Relaxed structures from a DFT study of these cases:
- an O vacancy with added N near the interface of amorphous Al2O3 on β-Ga2O3(-201)
- an O vacancy near the interface of amorphous Al2O3 on β-Ga2O3(-201)

They can include metastable forms and reference structures, such as a clean host or a free molecule. Learned potentials proposed many of the starting structures, and made any amorphous part.

A periodic cell (Al48Ga60NO161, charge +5), relaxed in r2SCAN:
270
Lattice="10.5862 0 0 0.3246 10.5813 0 0 0 25.3893" pbc="T T T"
Al 0.483 9.948 0.041
Ga 5.966 8.698 0.102
Ga 3.697 6.668 0.222
Ga 9.902 2.263 0.364
Ga 1.73 4.247 0.425
Ga 7.85 0.152 0.45
O 3.416 4.863 0.815
O 5.471 6.946 0.767
O 1.027 2.674 1.048
O 7.622 9.06 1.003
O 0.439 5.522 1.057
O 4.774 9.965 1.097
O 9.608 0.478 1.186
O 6.217 4.025 1.175
O 8.407 6.132 1.161
O 6.671 1.441 1.276
O 3.885 1.911 1.268
O 2.619 7.705 1.276
O 10.501 8.495 1.304
O 1.86 10.436 1.316
O 8.807 3.386 1.402
Ga 6.48 5.875 2.009
Ga 4.35 3.757 2.097
Ga 2.091 1.611 2.239
Ga 1.048 7.183 2.247
Ga 8.711 8.016 2.181
Ga 3.216 9.286 2.184
Ga 5.072 0.799 2.453
Ga 7.277 2.899 2.522
Ga 9.385 4.948 2.49
Ga 10.856 10.113 2.641
O 4.945 5.326 3.12
O 7.122 7.368 3.134
O 2.768 3.222 3.167
O 3.321 0.377 3.307
O 5.51 2.532 3.347
O 9.902 6.712 3.256
O 7.669 4.643 3.363
O 2.081 6.033 3.424
O 4.291 8.187 3.414
O 1.498 8.827 3.405
O 9.263 9.445 3.445
O 0.64 1.085 3.486
O 6.471 10.248 3.5
O 8.339 1.762 3.607
O 10.526 3.922 3.56
Ga 3.785 6.501 3.973
Ga 5.99 8.537 4.019
Ga 1.658 4.363 4.077
Ga 7.802 0.098 4.165
Ga 10.02 2.264 4.168
Ga 9.758 6.861 5.131
Ga 3.195 0.504 5.165
Ga 5.379 2.634 5.21
Ga 7.563 4.752 5.218
Ga 1.384 8.933 5.249
O 4.897 0.943 5.72
O 9.269 5.188 5.731
O 0.853 7.256 5.738
O 7.08 3.064 5.757
O 3.069 9.412 5.752
O 4.215 3.83 5.934
O 1.484 4.472 5.938
O 6.4 5.95 5.929
O 3.661 6.593 5.869
O 8.604 8.04 5.93
O 5.859 8.697 5.895
O 7.688 0.246 6.001
O 2.053 1.696 5.962
O 9.87 2.373 6.01
O 10.79 10.149 5.972
Ga 4.842 5.37 6.935
Ga 7.044 7.476 6.944
Ga 4.094 8.333 6.942
Ga 0.497 1.115 6.988
Ga 8.106 2.005 7.02
Ga 2.668 3.238 6.966
Ga 10.286 4.121 6.993
Ga 1.892 6.211 6.96
Ga 9.227 9.572 6.978
Ga 6.251 10.465 6.972
O 9.315 0.75 8.011
O 6.546 1.423 8.018
O 0.914 2.877 8
O 8.731 3.548 8.03
O 3.095 4.998 7.981
O 0.344 5.634 8.021
O 5.271 7.104 7.963
O 2.521 7.757 7.961
O 7.454 9.204 7.976
O 4.71 9.872 7.984
O 1.52 0.053 8.238
O 3.698 2.177 8.208
O 5.874 4.311 8.206
O 8.066 6.415 8.211
O 10.252 8.509 8.221
Ga 3.228 0.486 8.756
Ga 5.386 2.629 8.76
Ga 7.564 4.745 8.778
Ga 9.764 6.83 8.779
Ga 1.37 8.938 8.764
Ga 0.787 2.997 9.844
Ga 2.956 5.115 9.836
Ga 5.147 7.228 9.816
Ga 7.333 9.32 9.824
Ga 9.195 0.852 9.856
O 2.471 3.445 10.438
O 4.639 5.568 10.426
O 6.831 7.656 10.43
O 9.008 9.764 10.437
O 0.274 1.343 10.467
O 3.099 0.617 10.627
O 5.273 2.739 10.631
O 3.974 8.406 10.589
O 1.225 9.053 10.631
O 6.163 10.521 10.587
O 8.065 2.048 10.688
O 10.219 4.153 10.696
O 7.46 4.853 10.657
O 1.805 6.294 10.661
O 9.645 6.935 10.656
Ga 1.334 0.231 11.613
Ga 6.454 1.47 11.587
Ga 8.642 3.614 11.646
Ga 5.664 4.502 11.632
Ga 2.438 7.831 11.632
Ga 4.615 9.935 11.583
Ga 3.517 2.37 11.655
Ga 0.255 5.722 11.658
Ga 7.861 6.584 11.664
Ga 10.069 8.69 11.652
O 2.845 9.569 12.639
O 10.675 10.264 12.637
O 4.723 1.13 12.695
O 1.964 1.759 12.678
O 6.862 3.249 12.677
O 4.14 3.906 12.702
O 6.311 6.002 12.713
O 8.526 8.084 12.693
O 7.45 0.406 12.847
O 9.087 5.363 12.761
O 0.653 7.505 12.785
O 5.629 8.871 12.832
O 1.258 4.661 12.907
O 3.429 6.815 12.942
O 9.584 2.648 13.101
Ga 9.158 0.85 13.345
Ga 7.334 9.28 13.329
Ga 0.804 2.967 13.366
Ga 2.957 5.116 13.449
Ga 5.135 7.212 13.439
Al 6.531 3.35 14.384
Al 2.75 9.675 14.387
Al 4.685 1.114 14.473
Al 9.181 5.577 14.505
Al 0.548 7.646 14.581
O 4.39 10.107 14.933
O 6.291 1.706 15.026
N 8.308 3.868 15.069
O 10.768 5.982 15.143
O 1.277 0.196 15.17
O 8.958 0.771 15.172
O 2.137 8.209 15.159
O 7.24 9.326 15.214
O 3.64 2.289 15.328
O 0.944 2.858 15.258
O 5.569 4.529 15.267
O 2.883 5.063 15.271
O 5.284 7.325 15.31
O 7.963 6.53 15.369
O 9.94 8.695 15.45
Al 2.099 1.585 15.875
Al 7.217 0.404 15.96
O 8.548 3.06 16
Al 6.328 6.04 15.992
Al 4.019 3.896 16.154
Al 5.494 8.966 16.152
Al 10.413 10.326 16.213
Al 8.418 8.123 16.357
Al 10.311 2.829 16.493
Al 1.468 5.272 16.477
Al 2.321 8.331 16.948
O 5.613 0.047 16.981
O 10.583 1.32 17.264
O 10.64 4.312 17.312
O 6.745 8.045 17.341
O 3.926 9.021 17.267
O 8.635 10.391 17.288
O 2.638 4.18 17.431
O 1.529 6.822 17.393
O 2.608 1.002 17.512
O 6.801 5.324 17.534
O 0.987 9.441 17.481
O 5.02 3.527 17.715
O 9.316 7.204 17.698
Al 4.105 0.101 17.891
Al 1.103 0.397 18.298
Al 8.203 6.002 18.371
Al 6.659 3.758 18.619
Al 0.343 7.488 18.709
Al 3.741 4.143 18.769
Al 7.742 0.463 18.873
O 8.477 4.28 18.923
O 6.693 1.918 18.987
Al 10.23 4.217 19.039
Al 6.591 8.255 19.127
O 4.401 0.459 19.631
O 4.023 5.642 19.62
O 10.667 5.851 19.624
O 7.494 6.826 19.748
O 2.025 7.981 19.655
O 4.883 8.355 19.713
O 7.495 9.614 19.763
O 9.103 0.694 19.95
O 0.437 2.921 19.901
O 10.235 8.659 19.943
O 1.127 0.206 19.976
O 3.451 2.931 20.025
Al 3.521 7.235 20.144
Al 5.188 2.086 20.161
O 5.861 3.922 20.277
Al 4.413 9.735 20.79
Al 1.921 3.094 20.864
Al 1.21 9.139 20.929
Al 10.53 1.305 20.956
Al 9.004 9.62 20.966
Al 5.054 5.344 21.177
Al 0.328 5.866 21.371
Al 7.994 6.512 21.425
O 1.676 4.703 21.676
O 4.082 6.855 21.799
O 2.92 9.454 21.766
O 5.512 1.641 21.89
O 9.238 5.247 21.855
O 1.539 1.838 21.981
O 6.394 6.225 22.038
O 0.9 7.393 22.019
O 8.651 8.05 21.967
O 10.591 10.258 21.951
O 5.548 9.373 22.075
O 9.474 2.223 22.235
O 7.814 0.016 22.326
O 4.35 4.307 22.515
Al 6.154 0.134 22.739
Al 5.482 7.656 22.814
Al 5.574 3.101 22.94
Al 8.882 3.747 22.922
Al 2.743 4.791 23.119
Al 9.258 0.665 23.263
O 7.168 3.698 23.476
Al 3.123 9.437 23.569
Al 1.755 1.747 23.711
Al 8.65 8.269 23.741
Al 1.022 7.386 23.766
O 6.926 7.941 23.976
O 3.075 0.557 24.1
O 2.156 3.442 24.12
O 2.28 6.155 24.177
O 9.905 7.027 24.247
O 4.296 8.188 24.18
O 1.549 8.975 24.272
O 0.242 1.05 24.364
O 9.755 4.133 24.419
O 9.421 9.733 24.412
O 5.267 2.408 24.498
O 6.197 10.515 24.484
O 8.267 1.676 24.682
Al 4.482 0.932 25.206
Al 6.854 2.857 25.228
Al 9.612 5.648 25.312

A periodic cell (Al48Ga60NO161, charge +3), relaxed in HSE06:
270
Lattice="10.5862 0 0 0.3246 10.5813 0 0 0 25.3893" pbc="T T T"
Al 0.482 9.945 0.042
Ga 5.974 8.688 0.099
Ga 3.692 6.654 0.249
Ga 7.853 0.148 0.443
Ga 9.893 2.253 0.377
Ga 1.72 4.241 0.424
O 3.403 4.851 0.815
O 5.462 6.946 0.756
O 1.018 2.672 1.045
O 0.44 5.524 1.048
O 7.616 9.071 0.999
O 4.776 9.965 1.091
O 9.606 0.475 1.183
O 6.209 4.021 1.188
O 8.413 6.132 1.164
O 6.67 1.438 1.274
O 3.885 1.903 1.271
O 2.615 7.697 1.282
O 10.496 8.497 1.313
O 1.857 10.432 1.323
O 8.79 3.381 1.394
Ga 6.446 5.889 2.02
Ga 4.339 3.761 2.107
Ga 2.079 1.605 2.24
Ga 1.042 7.186 2.244
Ga 8.693 8.024 2.179
Ga 3.214 9.278 2.17
Ga 5.065 0.795 2.447
Ga 7.27 2.899 2.521
Ga 9.364 4.947 2.481
Ga 10.848 10.105 2.637
O 4.933 5.319 3.122
O 7.116 7.363 3.132
O 2.756 3.215 3.164
O 3.318 0.372 3.307
O 9.896 6.706 3.257
O 5.507 2.519 3.352
O 7.669 4.631 3.373
O 2.07 6.031 3.431
O 4.287 8.184 3.414
O 1.486 8.826 3.412
O 9.253 9.449 3.442
O 0.625 1.081 3.479
O 6.459 10.249 3.51
O 8.329 1.761 3.615
O 10.514 3.921 3.555
Ga 3.778 6.497 3.956
Ga 5.986 8.529 4.005
Ga 1.646 4.361 4.062
Ga 7.796 0.095 4.158
Ga 10.012 2.261 4.158
Ga 9.756 6.856 5.126
Ga 3.192 0.494 5.161
Ga 5.379 2.625 5.208
Ga 7.564 4.744 5.218
Ga 1.379 8.928 5.249
O 4.888 0.94 5.729
O 9.263 5.188 5.74
O 7.071 3.064 5.771
O 0.841 7.259 5.753
O 3.057 9.413 5.764
O 1.486 4.463 5.934
O 3.661 6.584 5.866
O 5.859 8.687 5.893
O 7.686 0.237 6.002
O 2.061 1.679 5.984
O 9.872 2.367 6.008
O 4.224 3.811 5.96
O 6.41 5.931 5.958
O 8.611 8.025 5.952
O 10.796 10.136 5.998
Ga 4.843 5.362 6.928
Ga 7.047 7.467 6.937
Ga 4.091 8.327 6.933
Ga 0.5 1.106 6.98
Ga 8.103 1.999 7.016
Ga 2.67 3.227 6.959
Ga 10.286 4.117 6.986
Ga 1.891 6.208 6.952
Ga 9.228 9.56 6.971
Ga 6.248 10.457 6.966
O 9.308 0.75 8.016
O 6.541 1.419 8.018
O 0.91 2.876 8.003
O 8.728 3.544 8.029
O 3.089 4.997 7.984
O 0.343 5.628 8.021
O 5.265 7.102 7.966
O 2.518 7.751 7.964
O 7.448 9.202 7.981
O 4.708 9.867 7.984
O 3.692 2.176 8.229
O 5.867 4.309 8.229
O 8.062 6.414 8.232
O 10.247 8.508 8.241
O 1.516 0.051 8.256
Ga 3.227 0.48 8.747
Ga 5.382 2.624 8.755
Ga 7.562 4.74 8.769
Ga 9.764 6.825 8.77
Ga 1.369 8.932 8.756
Ga 0.79 2.992 9.84
Ga 2.954 5.113 9.831
Ga 5.145 7.223 9.81
Ga 7.332 9.317 9.821
Ga 9.195 0.847 9.855
O 2.466 3.45 10.449
O 4.632 5.569 10.435
O 6.822 7.659 10.437
O 9.001 9.766 10.447
O 0.272 1.341 10.467
O 3.106 0.608 10.63
O 5.277 2.733 10.638
O 3.983 8.392 10.614
O 1.229 9.044 10.634
O 6.171 10.51 10.612
O 8.068 2.037 10.708
O 10.228 4.143 10.714
O 7.465 4.844 10.66
O 1.814 6.284 10.687
O 9.649 6.929 10.659
Ga 1.333 0.228 11.609
Ga 6.454 1.464 11.596
Ga 8.649 3.603 11.648
Ga 5.666 4.5 11.627
Ga 2.44 7.829 11.639
Ga 4.615 9.928 11.585
Ga 3.52 2.368 11.653
Ga 0.256 5.717 11.659
Ga 7.86 6.582 11.652
Ga 10.07 8.688 11.652
O 2.841 9.566 12.643
O 10.668 10.268 12.629
O 4.723 1.137 12.71
O 1.964 1.763 12.665
O 6.861 3.257 12.691
O 4.142 3.908 12.708
O 6.308 6.005 12.706
O 8.518 8.084 12.689
O 9.085 5.366 12.763
O 0.645 7.512 12.802
O 5.628 8.873 12.846
O 7.449 0.408 12.864
O 1.255 4.661 12.92
O 3.427 6.813 12.962
O 9.592 2.639 13.097
Ga 7.334 9.281 13.335
Ga 9.16 0.85 13.357
Ga 0.803 2.962 13.36
Ga 5.136 7.212 13.44
Ga 2.953 5.113 13.457
Al 6.49 3.364 14.383
Al 2.742 9.679 14.39
Al 4.68 1.117 14.487
Al 9.173 5.612 14.494
Al 0.54 7.662 14.597
O 4.381 10.111 14.93
O 6.283 1.722 15.038
O 1.281 0.212 15.145
N 8.287 3.89 15.078
O 10.754 5.994 15.146
O 8.945 0.773 15.177
O 2.124 8.223 15.174
O 7.231 9.329 15.219
O 3.639 2.296 15.343
O 0.952 2.859 15.254
O 5.557 4.548 15.281
O 2.867 5.06 15.279
O 5.282 7.332 15.311
O 7.954 6.535 15.373
O 9.922 8.698 15.465
Al 2.097 1.576 15.875
Al 7.205 0.403 15.968
O 8.558 3.099 15.974
Al 6.323 6.06 16.011
Al 4.006 3.91 16.176
Al 5.482 8.974 16.155
Al 10.371 10.336 16.243
Al 8.408 8.117 16.37
Al 10.33 2.841 16.489
Al 1.468 5.291 16.497
O 5.589 0.048 16.965
Al 2.295 8.357 16.972
O 10.577 1.337 17.255
O 10.644 4.315 17.315
O 6.736 8.042 17.34
O 3.914 9.027 17.262
O 8.62 10.418 17.295
O 1.498 6.846 17.391
O 2.597 1.004 17.511
O 2.646 4.223 17.454
O 6.803 5.326 17.537
O 0.978 9.481 17.46
O 5.011 3.554 17.716
O 9.3 7.198 17.705
Al 4.092 0.102 17.897
Al 1.082 0.414 18.311
Al 8.197 6.003 18.386
Al 6.651 3.761 18.627
Al 0.328 7.488 18.748
Al 3.753 4.165 18.792
Al 7.769 0.497 18.908
O 8.476 4.282 18.913
O 6.677 1.932 18.977
Al 10.227 4.216 19.047
Al 6.603 8.27 19.135
O 4.4 0.47 19.628
O 4.033 5.662 19.634
O 10.671 5.839 19.628
O 2.056 7.99 19.626
O 4.893 8.375 19.704
O 7.511 9.624 19.748
O 7.485 6.829 19.754
O 9.117 0.708 19.944
O 0.444 2.925 19.891
O 10.273 8.644 19.941
O 1.164 0.219 19.976
O 3.452 2.94 20.027
Al 5.192 2.094 20.164
Al 3.536 7.256 20.158
O 5.851 3.936 20.271
Al 4.414 9.747 20.79
Al 10.51 1.296 20.948
Al 1.916 3.085 20.868
Al 1.209 9.151 20.892
Al 9.055 9.622 20.933
Al 5.061 5.36 21.193
Al 0.327 5.863 21.38
Al 8.006 6.524 21.436
O 1.679 4.696 21.674
O 9.237 5.24 21.846
O 4.11 6.872 21.798
O 2.929 9.444 21.757
O 5.529 1.653 21.888
O 10.609 10.259 21.944
O 1.545 1.838 21.982
O 6.406 6.231 22.045
O 0.932 7.367 22.023
O 8.671 8.047 21.956
O 5.559 9.391 22.059
O 9.484 2.225 22.253
O 8.156 10.576 22.329
O 4.355 4.314 22.52
Al 6.177 0.136 22.736
Al 5.499 7.681 22.818
Al 8.889 3.737 22.934
Al 5.58 3.105 22.952
Al 2.738 4.784 23.123
Al 9.268 0.667 23.255
O 7.17 3.697 23.483
Al 3.126 9.439 23.563
Al 1.746 1.746 23.707
Al 8.652 8.297 23.712
Al 1.031 7.386 23.764
O 6.932 7.97 23.965
O 3.073 0.561 24.094
O 2.15 3.44 24.119
O 2.294 6.154 24.174
O 9.908 7.045 24.241
O 4.306 8.207 24.165
O 1.556 8.974 24.27
O 0.245 1.047 24.37
O 9.754 4.163 24.414
O 9.434 9.74 24.411
O 5.269 2.414 24.505
O 6.193 10.527 24.472
O 8.268 1.676 24.685
Al 4.484 0.929 25.203
Al 6.859 2.854 25.244
Al 9.614 5.668 25.308

A periodic cell (Al48Ga60NO161, charge +2, net moment 1 μB), relaxed in HSE06:
270
Lattice="10.5862 0 0 0.3246 10.5813 0 0 0 25.3893" pbc="T T T"
Al 0.489 9.952 0.039
Ga 5.978 8.694 0.092
Ga 3.696 6.66 0.245
Ga 7.858 0.153 0.439
Ga 9.897 2.261 0.374
Ga 1.726 4.248 0.42
O 3.408 4.856 0.817
O 5.466 6.95 0.754
O 1.022 2.679 1.044
O 0.448 5.532 1.047
O 7.62 9.076 0.997
O 4.78 9.97 1.089
O 9.612 0.48 1.181
O 6.213 4.026 1.188
O 8.418 6.136 1.164
O 6.672 1.442 1.273
O 3.889 1.908 1.269
O 2.619 7.702 1.283
O 10.5 8.501 1.314
O 1.862 10.436 1.323
O 8.793 3.385 1.397
Ga 6.446 5.893 2.021
Ga 4.341 3.764 2.109
Ga 2.081 1.609 2.239
Ga 1.046 7.189 2.247
Ga 8.696 8.028 2.179
Ga 3.219 9.281 2.172
Ga 5.067 0.797 2.447
Ga 7.272 2.902 2.522
Ga 9.364 4.95 2.486
Ga 10.85 10.107 2.636
O 4.935 5.322 3.122
O 7.118 7.366 3.13
O 2.758 3.218 3.163
O 3.319 0.375 3.306
O 9.898 6.709 3.259
O 5.507 2.521 3.352
O 7.669 4.633 3.375
O 2.075 6.031 3.428
O 4.292 8.184 3.411
O 1.488 8.829 3.413
O 9.254 9.452 3.439
O 0.626 1.085 3.475
O 6.462 10.248 3.506
O 8.332 1.76 3.611
O 10.518 3.921 3.552
Ga 3.78 6.498 3.963
Ga 5.988 8.53 4.011
Ga 1.649 4.362 4.066
Ga 7.796 0.096 4.162
Ga 10.013 2.262 4.16
Ga 9.753 6.857 5.132
Ga 3.188 0.494 5.164
Ga 5.375 2.624 5.213
Ga 7.56 4.744 5.225
Ga 1.377 8.928 5.253
O 4.889 0.934 5.72
O 9.264 5.184 5.732
O 0.844 7.255 5.745
O 7.071 3.059 5.762
O 3.059 9.408 5.755
O 1.486 4.463 5.934
O 3.662 6.582 5.868
O 5.859 8.683 5.894
O 7.682 0.233 6.002
O 2.055 1.681 5.978
O 9.868 2.366 6.006
O 4.22 3.812 5.959
O 6.406 5.931 5.959
O 8.605 8.024 5.952
O 10.789 10.135 5.993
Ga 4.841 5.359 6.941
Ga 4.088 8.324 6.939
Ga 0.494 1.105 6.986
Ga 8.098 1.999 7.021
Ga 2.665 3.226 6.967
Ga 10.279 4.116 6.992
Ga 1.887 6.205 6.958
Ga 7.045 7.463 6.95
Ga 9.223 9.558 6.981
Ga 6.245 10.454 6.972
O 9.301 0.747 8.012
O 6.531 1.419 8.007
O 0.902 2.874 8
O 8.719 3.546 8.021
O 3.086 4.995 7.989
O 0.336 5.63 8.014
O 5.262 7.099 7.974
O 2.513 7.752 7.956
O 7.443 9.197 7.986
O 4.7 9.866 7.976
O 1.517 0.04 8.238
O 3.695 2.166 8.216
O 5.872 4.299 8.224
O 8.064 6.401 8.229
O 10.248 8.496 8.232
Ga 3.222 0.477 8.752
Ga 5.379 2.619 8.768
Ga 7.56 4.734 8.795
Ga 9.761 6.818 8.787
Ga 1.364 8.928 8.761
Ga 0.769 2.995 9.847
Ga 2.951 5.104 9.847
Ga 5.146 7.211 9.829
Ga 7.324 9.309 9.837
Ga 9.178 0.85 9.859
O 0.27 1.326 10.437
O 2.457 3.433 10.427
O 4.637 5.551 10.433
O 6.828 7.642 10.437
O 9.003 9.757 10.429
O 3.095 0.596 10.624
O 5.261 2.722 10.638
O 3.979 8.384 10.616
O 1.228 9.034 10.629
O 6.157 10.507 10.608
O 8.037 2.046 10.671
O 10.204 4.159 10.689
O 7.457 4.841 10.676
O 1.806 6.277 10.688
O 9.644 6.925 10.667
Ga 1.323 0.224 11.609
Ga 6.442 1.468 11.607
Ga 2.432 7.82 11.647
Ga 4.608 9.926 11.599
Ga 3.504 2.361 11.654
Ga 8.639 3.593 11.662
Ga 5.656 4.487 11.665
Ga 0.238 5.712 11.682
Ga 7.857 6.57 11.692
Ga 10.062 8.679 11.654
O 2.836 9.56 12.645
O 10.669 10.246 12.614
O 4.702 1.124 12.71
O 1.955 1.754 12.652
O 6.844 3.239 12.698
O 4.101 3.909 12.676
O 6.292 6.005 12.715
O 8.508 8.097 12.677
O 7.451 0.396 12.834
O 9.077 5.355 12.797
O 0.643 7.496 12.798
O 5.627 8.861 12.844
O 1.249 4.644 12.904
O 9.628 2.573 12.981
O 3.423 6.806 12.964
Ga 9.16 0.832 13.344
Ga 7.327 9.285 13.348
Ga 0.79 2.949 13.363
Ga 2.937 5.107 13.457
Ga 5.127 7.212 13.461
Al 6.624 3.329 14.441
Al 2.74 9.678 14.396
Al 4.654 1.121 14.498
Al 9.146 5.509 14.575
Al 0.525 7.63 14.599
O 4.384 10.095 14.928
O 6.269 1.687 15.027
O 1.27 0.204 15.147
O 8.949 0.737 15.148
N 8.296 3.877 15.143
O 0.878 2.863 15.24
O 10.752 5.97 15.156
O 2.115 8.214 15.166
O 7.234 9.338 15.224
O 5.556 4.5 15.253
O 2.861 5.043 15.273
O 5.298 7.312 15.327
O 3.585 2.277 15.352
O 7.957 6.572 15.367
O 9.93 8.687 15.464
Al 2.013 1.601 15.918
Al 7.226 0.422 15.966
Al 6.345 5.996 15.96
O 8.444 3.128 16.245
Al 4.013 3.888 16.155
Al 5.501 8.969 16.167
Al 10.394 10.336 16.207
Al 10.19 2.85 16.45
Al 8.407 8.107 16.351
Al 1.458 5.266 16.496
O 5.591 0.051 16.976
Al 2.299 8.346 16.96
O 0.046 1.348 17.203
O 10.668 4.288 17.315
O 3.916 9.018 17.263
O 8.638 10.459 17.298
O 2.667 4.221 17.448
O 1.507 6.836 17.392
O 6.762 8.087 17.357
O 2.595 0.994 17.522
O 6.778 5.355 17.542
O 0.978 9.467 17.462
O 5.027 3.535 17.708
O 9.306 7.202 17.706
Al 4.091 0.101 17.889
Al 1.076 0.408 18.301
Al 8.178 6.025 18.377
Al 6.677 3.762 18.593
Al 0.329 7.494 18.731
Al 3.776 4.169 18.778
Al 7.781 0.515 18.899
O 8.474 4.329 18.949
O 6.691 1.942 18.99
Al 10.229 4.229 19.026
Al 6.616 8.301 19.132
O 4.405 0.481 19.627
O 4.042 5.669 19.628
O 10.694 5.846 19.625
O 2.067 8.002 19.632
O 4.904 8.39 19.707
O 7.489 6.858 19.756
O 7.521 9.649 19.761
O 9.125 0.721 19.947
O 0.435 2.941 19.903
O 10.281 8.649 19.941
O 1.163 0.23 19.971
O 3.462 2.955 20.025
Al 5.207 2.107 20.149
Al 3.55 7.264 20.144
O 5.86 3.946 20.258
Al 4.418 9.761 20.785
Al 10.517 1.313 20.939
Al 1.922 3.097 20.853
Al 1.216 9.162 20.881
Al 9.062 9.635 20.924
Al 5.075 5.365 21.177
Al 0.34 5.871 21.369
Al 8.016 6.533 21.424
O 1.689 4.703 21.676
O 4.121 6.881 21.79
O 2.934 9.46 21.759
O 5.539 1.664 21.884
O 9.249 5.255 21.855
O 10.617 10.271 21.944
O 1.557 1.852 21.977
O 6.418 6.236 22.043
O 0.939 7.371 22.027
O 8.678 8.057 21.954
O 5.559 9.403 22.062
O 7.839 0.002 22.336
O 9.493 2.235 22.26
O 4.369 4.328 22.52
Al 6.182 0.147 22.73
Al 5.506 7.687 22.807
Al 5.591 3.115 22.944
Al 8.9 3.752 22.93
Al 2.749 4.792 23.116
Al 9.28 0.673 23.249
O 7.181 3.705 23.486
Al 3.133 9.446 23.558
Al 1.754 1.755 23.699
Al 8.658 8.306 23.706
Al 1.037 7.391 23.761
O 6.938 7.978 23.962
O 3.079 0.568 24.094
O 2.16 3.448 24.118
O 2.303 6.16 24.176
O 9.914 7.055 24.247
O 4.312 8.213 24.163
O 1.565 8.979 24.273
O 0.255 1.055 24.37
O 9.76 4.168 24.419
O 9.442 9.747 24.412
O 5.276 2.424 24.5
O 6.2 10.536 24.47
O 8.274 1.682 24.689
Al 4.491 0.938 25.2
Al 6.865 2.862 25.24
Al 9.621 5.677 25.309
